Simulation summary

Al3Ga3In2As8 (P3m1, No. 156), P3m1 order with 0% unlike pairs
functional: HSE12s
remark: doubtful: it includes the strain energy of another functional's geometry
energy relative to the P3m1 order with 20% unlike pairs: -0.920 meV/atom

ZnMg2CdS4 (P3m1, No. 156), P3m1 order with 40% unlike pairs
functional: revTPSS
remark: doubtful: it includes the strain energy of another functional's geometry
energy relative to the P3m1 order with 20% unlike pairs: -0.485 meV/atom